Simulation summary

PbGeS2, sheet; DFT-r2SCAN (remark: doubtful: the cell and its end members may not have kept one structure); ΔE_mix vs. isostructural 2D PbS and 2D GeS 24.55 meV/atom